1. GeSi2 (C2/m): DFT-PBEsol min. optical phonon freq. at Γ (imag. as negative) 96.78 1/cm